Calculations on Fe$_{Mn}$ in Al$_{4}$Co$_{2}$Mn (space group R$\bar{3}$m, rhombohedral) (1 in 6) with r2SCAN+rVV10 yield a density of states within about 0.4 eV of the Fermi level of 0.413 states/eV per atom, a spin polarisation near the Fermi level of 5.00 %, a net spin moment of the cell of 0.129 μB and a largest spin moment on one atom of 3.249 μB.